Computed values

| compound | space group | case | method | remark | result |
|---|---|---|---|---|---|
| Y2Ba3O6 | I4/mmm, #139 | Vac_Ba, reduced coordinates (0, 0, 0.18), position 4e | r2SCAN with HSE06 band edges | - | emission linewidth at 300 K for electron capture by the -1 charge state 0.58 eV |
| alpha-Al2O3 | - | N_O–N_O pair | r2SCAN | - | charge-state transition level (+1/+2) referenced to the VBM 1.32 eV; charge-state transition level (0/+1) referenced to the VBM 1.52 eV; charge-state transition level (-1/0) referenced to the VBM 2.59 eV; charge-state transition level (-2/-1) referenced to the VBM 3.07 eV |
| Ga2Na2GeO6 | C2/m, #12 | Si_Ga | r2SCAN with HSE06 band edges | further charges may be stable | unpaired-spin count for q = +1 0.00; unpaired-spin count for q = 0 1 |
| HgMg2Te3 | Cc, #9 | Mg_i | r2SCAN+rVV10 with HSE06 band edges | further charges may be stable | charge-state transition level (0/+2) referenced to the VBM 1.51 eV; charge-state transition level (0/+2) under the CBM 0.57 eV |
| SnBe2GeP4 | I-4, #82 | - | r2SCAN | - | enthalpy of formation -0.31 eV atom⁻¹ |
| IrCuSr3O6 | C2/c, #15 | Vac_Sr⁰, 8f site at (0.19, 0.42, 0.38), Sr-rich conditions | r2SCAN | - | formation energy of the unrelaxed defect 6.95 eV; Δμ_tot 0.0 μB |
| orthorhombic Mo3Al2O12 | - | Vac_O⁰, 8d (0.1, 0.41, 0.17), O-rich chemical potentials | r2SCAN | - | formation energy E_f 5.22 eV |
| W17O47 | P2/m, #10 | - | r2SCAN | - | total magnetic moment per atom 0.00 Bohr magnetons per atom |
| CuBaF4(110) surface | Cmc21, #36 | terminated by F over Ba | r2SCAN | - | surface formation energy 0.55 J m⁻² |
| Zn2Ge2AsP3 | C2, #5 | Li_Zn | HSE06 | - | charge-state transition level (-1/0) referenced to the VBM 0.02 eV; charge-state transition level (-1/0) under the CBM 1.77 eV |
| ordered Hf0.5Zr0.5O2 | Cmmm, #65 | - | r2SCAN | - | E above hull 52 meV per atom; cohesive energy per atom 7.62 eV atom⁻¹; calculated density 7.26 g/cc; E_form (SOC) -3.718 eV atom⁻¹ |
| zinc-blende ZnTe | - | Vac_Zn–P_Te pair | HSE06 | the host may rearrange around P_Te–v_Zn(+1); P_Te–v_Zn can rearrange into a lower defect | metastable charge-state transition level (0/+1) referenced to the VBM 0.68 eV; metastable charge-state transition level (0/+1) under the CBM 1.55 eV |
| BiKRb2F6(100) surface | Fm-3m, #225 | terminated by F over 2 Rb, from the bulk band edges | HSE06 | - | EA 0.52 eV |
| cubic antiperovskite BiCa3N | - | Ca interstitial migration, ion charge: 2, path: the easiest | HSE06 on a learned potential's paths | - | migration energy barrier 0.35 eV |
| Bi2AuNi(10-11) surface | P-3m1, #164 | terminated by Ni over Bi | r2SCAN | - | work function φ 4.34 eV |
| ordered AgTe0.5S1.5(010) surface | Cc, #9 | terminated by S over Ag | r2SCAN | - | surface formation energy 0.28 J m⁻² |